Computed values

Compound & Space group & System & Functional & Remark & Result \\
\hline
amorphous In-Ga-Zn oxide (In:Ga:Zn = 2:1:1) & - & Zn atom (bonded to 4 O; 3.65 Å from the defect) at interstitial H (charge +1; as a hydroxyl; nearest metals Zn at 2.5 Å, In at 2.7 Å, In at 2.8 Å, In at 3.2 Å and In at 3.2 Å) & HSE06 on r2SCAN geometries & such values missed their lab check; a learned potential made the glass; the sign means little, as η is near 1 & C_Q(⁶⁷Zn) -27.1 MHz \\
Ni$_4$YSi & Cmmm, no. 65 & with the a axis shorter than b & r2SCAN+SOC & not checked against measurements & electron-phonon coupling strength λ 0.267; electron–phonon transport coupling parameter λ$_{tr}$ for current along a 0.265; λ$_{tr}$ along the b axis 0.279; transport electron-phonon coupling constant λ$_{tr}$ along c 0.258; ω$_{log}$ 20.8 meV \\
hexagonal GaN & - & gallium-on-nitrogen antisite, net spin 1 μB at charge -1 and 0 μB at charge -2 & r²SCAN & one charge would lose its carrier to a band; such values missed their lab check & lattice relaxation energy in charge state -1, starting from the relaxed structure of charge state -2 0.48 eV; Huang–Rhys factor on the q = -1 potential energy surface, starting from the q = -2 structure 13; accepting-mode phonon energy ħΩ for charge state -1, along the -1/-2 configuration coordinate 29 meV; lattice relaxation energy in charge state -2, starting from the relaxed structure of charge state -1 0.48 eV; Huang–Rhys factor on the q = -2 potential energy surface, starting from the q = -1 structure 13; accepting-mode phonon energy ħΩ for charge state -2, along the -1/-2 configuration coordinate 29 meV \\
Si2 adsorbed on Ni-terminated δ-Ni2Si(100) (axes b < a < c) & - & - & optB88-vdW//rev-vdW-DF2 & the same calculation in rev-vdW-DF2 missed its lab check & ΔE$_{form}$ (ref. SiH$_4$(g) and H$_2$(g)) -1.07 eV \\
adsorbate-free Ru (0001) facet & - & surface Ru atom (bonded to 9 Ru, and to C of the adsorbate; level with the adsorbate-free surface's top heavy atom; one of 6 alike) beside reacted GaMe3 (split into CH3Ga (on Ru) and 2 × CH3 (on Ru)), coverage 0.99 per nm² & r2SCAN ΔSCF on r2SCAN+rVV10 geometries & its lab check passed, but had no case like this; other products may be lower & Ru 3d5/2 BE (vs. E$_F$, one-point calibration to experiment) 279.78 eV; Ru 3d5/2 binding energy shift relative to the substrate peak -0.21 eV; Ru 3d5/2 initial-state shift vs. the substrate line -0.17 eV; final-state contribution to the Ru 3d5/2 core-level shift relative to the substrate peak -0.04 eV \\
NH$_2$/NH-terminated amorphous Si$_3$N$_4$ (4.3 NH$_2$/nm², 4.3 NH/nm²) & - & reaction [C6H5O]* + MoO2Cl2 → Cl* + [C6H5O]MoO2Cl at a full inhibitor layer of phenol (bound by phenol → C6H5O* + H*; 1.7 per nm²), 1.16 nm² cell & HSE06-D3(BJ)//r2SCAN+rVV10 & not checked against measurements; its edge-sharing tetrahedra may be unusually reactive; one patch of a glass that a learned potential made; the slab has a lower form & TS energy relative to separated reactants 0.48 eV; surface reaction barrier starting from the adsorbed state 2.02 eV; reaction energy to the adsorbed products, relative to the separated reactants -0.65 eV; reaction energy between isolated reactants and isolated products 0.54 eV \\
low-cristobalite SiO$_2$ (101) facet terminated by single silanols at 4.9/nm² & - & Si atom (in C5H13O2Si; bonded to 2 O and C, and to O of the surface) of the adsorbed product of the step O-H* + Si(nPr)(OMe)3 → O-Si(nPr)(OMe)2* + MeOH, coverage 0.61 per nm² & PBEsol ΔSCF on r2SCAN+rVV10 geometries & not checked against measurements; the product may have lower forms & core-level Si 2p3/2 binding-energy shift (relative to Si bonded to 3 O and C in gaseous Si(nPr)(OMe)3) 0.77 eV \\
2:3:1 amorphous In-Ga-Zn oxide (In:Ga:Zn atomic ratio) & - & - & HSE & a learned potential made the glass; not checked against measurements & average electron effective mass 0.268 m_0 \\
clean Si(001)-2×1 & - & reaction SiHCl3(g) → SiHCl2* + Cl* (dissociative adsorption; the two halves go to the two atoms of one dimer) at whichever two nearby dimer atoms give the lowest path (bare Si and bare Si), 2.36 nm² cell & RPBE//r2SCAN+rVV10 & r2SCAN+rVV10 missed its lab check on barriers; a barrierless path may exist & barrier height referenced to the adsorbed state 0.24 eV; transition state energy with respect to the isolated reactants 0.40 eV; ΔE‡_rev 1.92 eV; overall activation energy, largest rise from any state to a later one 0.40 eV \\
gas-phase ion-pair formation e⁻ + LaCl2(NEtMe) → LaCl2⁻ + NEtMe⁺ (rearranged) + e⁻ & - & - & ωB97M-V//ωB97X-D3(BJ) & not checked against measurements & thermodynamic energy threshold E$_{thr}$ at 0 K 7.75 eV \\
single Cu atom adsorbed on a free-standing 1H-MoS$_2$ monolayer containing one substitutional Nb at one Mo site & - & - & r2SCAN+rVV10 & this method missed its lab check & binding strength at the deepest site, measured from the isolated atom (positive if bound) 3.53 eV; E$_{TS}$ − E$_{free}$ atom for penetration through the sheet 1.28 eV; most favourable site energy per Cu atom relative to bulk Cu 0.61 eV; energy at the through-sheet saddle point with respect to bulk copper 5.42 eV; energy change from an adatom on the pristine sheet to the most stable site -1.75 eV; energy of the penetration transition state referenced to the adatom on the pristine sheet 3.06 eV \\
scandium-doped zinc blende GaN, 66.7 at.% on the cation sublattice & - & stress-free, one quasi-random Sc32Ga16N48 cell & HSE06 on r2SCAN+rVV10 geometries & not checked against measurements & ΔE vs. wurtzite (B4) 171.6 meV per formula unit \\
bare NiO(100) & - & reaction Ni* + 2 CH3OH(g) → Ni vacancy holding 2 H + Ni(OCH3)2(g) at a top Ni atom (originally bonded to 5 O), 1.38 nm² cell & rev-vdW-DF2//r2SCAN+rVV10 & r2SCAN+rVV10 missed its lab check on which materials etch & net reaction energy per atom removed 1.27 eV \\
P4mm PbTiO$_3$(001) slab between two IrO$_2$-terminated SrIrO$_3$(001) electrodes held at the same potential & - & 17 cation planes thick, ending in PbO, cubic perovskite SrIrO3 strained to fit the film, abrupt single-domain model, planes counted from the interface that the polarization points away from & r2SCAN+rVV10 & not checked against measurements & plane-resolved DOS at E = E$_F$ in cation plane no. 13 6.4e-05 per eV per cation; plane-resolved DOS at E = E$_F$ in cation plane no. 14 0.0014 per eV per cation; plane-resolved DOS at E = E$_F$ in cation plane no. 15 0.0043 per eV per cation; plane-resolved DOS at E = E$_F$ in cation plane no. 16 0.018 per eV per cation; plane-resolved DOS at E = E$_F$ in cation plane no. 17 0.16 per eV per cation \\
Sr$_2$LiGe$_3$ & Pnnm, no. 58 & r2SCAN structure, axes c < a < b & LAK + Boltzmann transport with a constant mean free path & not checked against measurements & transverse Lorentz-force magnetoresistance Δρ/ρ (mean over three axes, B × MFP = 100 T nm) 1.6 %; transverse Lorentz-force magnetoresistance Δρ/ρ (mean over three axes, B × MFP = 1000 T nm) 78 %; orbital LMR at B × MFP = 100 T nm (mean of three axes) 0.93 %; orbital LMR at B × MFP = 1000 T nm (mean of three axes) 19 % \\
HF-induced splitting of the Si–N bond in a water-solvated silicon nitride cluster (Si(NH$_2$)$_2$(OH)-NHSiH$_3$) & - & 3 further explicit waters, etchant at 1 mol/L, associative path & ωB97M-V/SMD//B3LYP-D4 & this method missed its lab check & Gibbs free energy of TS4 (Si–F bond formation) relative to the separated reactants at 25 °C -11.9 kJ mol⁻¹; G(INT4, adduct) − G(separated reactants) at 25 °C -65.8 kJ mol⁻¹; free-energy difference at 25 °C (fifth intermediate, an adduct, minus separated reactants) -18.7 kJ mol⁻¹; Gibbs energy of the sixth transition state relative to the separated reactants (H transfer, 25 °C) -13.5 kJ/mol; free energy of the sixth intermediate, an adduct, with respect to the isolated reactants at 25 °C -14.4 kJ mol⁻¹; G(product complex) − G(separated reactants) at 25 °C -90.8 kJ mol⁻¹ \\
the gas-phase reaction BCl3 → BCl2 + Cl & - & - & a collision-limit estimate on ωB97M(2)//PBE0-D3(BJ) with Lindemann falloff & not checked against measurements & log k upper limit (base 10, k in s⁻¹) at 300 °C and 100 Pa N$_2$ -31.6 \\
amorphous HfO$_2$ surface with an OH density of 6.7 nm⁻² & - & reaction MoCl5 → MoCl4* + Cl* at a full inhibitor layer of aniline (bound by aniline + OH* → C6H6N* + H2O; 4.2 per nm²), 1.19 nm² cell & optB88-vdW//r2SCAN+rVV10 & not checked against measurements; an unconfirmed saddle; one patch of a glass that a learned potential made & TS energy relative to separated reactants 0.95 eV; change in transition-state energy on inhibition, inhibited minus uninhibited, most favourable site on each surface 3.31 eV \\
gas-phase reaction SiF4 + H2O → SiF3(OH) + HF & - & - & ωB97M-V//PBE0-D3(BJ) & not checked against measurements; the barrier from the reactants' complex may be much higher & H$_{TS}$ − ΣH(separated reactants) at 298 K, one step 92.6 kJ mol⁻¹; one-step free-energy barrier at T = 298 K and p = 1 bar, measured from the isolated reactants 133 kJ mol⁻¹; one-step free-energy barrier at T = 500 K and p = 1 bar, measured from the isolated reactants 160 kJ mol⁻¹; one-step free-energy barrier at T = 700 K and p = 1 bar, measured from the isolated reactants 188 kJ mol⁻¹ \\
amorphous oxide with a metal composition of In:Ga:Zn = 1:3:2 & - & O atom (bonded to 2 Ga and 1 Zn; 2.85 Å from the defect) at an O vacancy holding one H (charge -1; as H on metal; the missing O was bonded to 3 Ga; nearest metals Ga at 1.6 Å, Ga at 1.8 Å, Ga at 2.1 Å, Ga at 3.4 Å and Ga at 3.6 Å) & r²SCAN & not checked against measurements; a learned potential made the glass; metals trap two of the electrons, and in HSE06 such forms are almost never as stable as charge +1; without the cell's charged background, about 0.2 eV higher per unit of positive charge; with the core hole its sign may differ & initial-state O 1s core-level binding energy shift relative to the O average in the defect-free film -0.48 eV; O 1s BE shift (initial state only, same atom, defective minus pristine) -0.27 eV \\
gaseous Hf(OMe)3(SMe)⁺ & - & doublet, cation of: (methanethiolato)trimethoxohafnium & ωB97X-D3(BJ) & - & Hf–O interatomic distance (central atom to ligand) 1.899 Å; r(Hf-S) 2.639 Å; O-Hf-O bond angle (min.) 115 deg; maximum O-Hf-O angle 117 deg; smallest O–Hf–S bond angle 100 deg; θ$_{max}$(O–Hf–S) 106 deg \\
out-diffusion of oxygen at the (111) face of iridium & - & the most weakly bound atom of an adsorbed layer of 10.3 O atoms/nm² (6 per cell), with the others left on the surface, from its most stable site up to 2.15 Å deep to that on the surface & rev-vdW-DF2 + harmonic transition-state theory & not checked against measurements; the saddle leads to a state with a displaced host atom & base-10 logarithm of the rate constant in s⁻¹ at 200 °C 10.1; base-10 logarithm of the rate constant in s⁻¹ at 300 °C 10.6; base-10 logarithm of the rate constant in s⁻¹ at 400 °C 11.0 \\
monoclinic ZrO2 & P21/c & Rh on Zr's site, net spin 0 μB at charge -1 and 1 μB at charge -2 & DD-r2SCAN & one charge is never the lowest (negative U); the host also self-traps holes; such barriers missed their lab check, and real ones can be far lower & classical activation energy for hole capture at charge -2, from the CC diagram 2.08 eV; E$_b$ (Marcus), hole capture, q = -2 1.65 eV \\
adsorbate-free Mo (110) facet & - & N atom (in CH3N; bonded to C, and to 3 Mo of the surface) of the adsorbed product of the step NMe2* → NMe* + CH3* (earlier: NMe2 is adsorbed alone), coverage 0.89 per nm² & r2SCAN ΔSCF on r2SCAN+rVV10 geometries & not checked against measurements; the product may have lower forms & core-level N 1s binding-energy shift (relative to N bonded to H and 2 C in gaseous HNMe2, after adding the adsorbate-free surface's work function) -2.93 eV; initial-state part of the N 1s shift (relative to N bonded to H and 2 C in gaseous HNMe2, after adding the adsorbate-free surface's work function) 1.51 eV; final-state (screening) part of the N 1s shift (relative to N bonded to H and 2 C in gaseous HNMe2, after adding the adsorbate-free surface's work function) -4.44 eV \\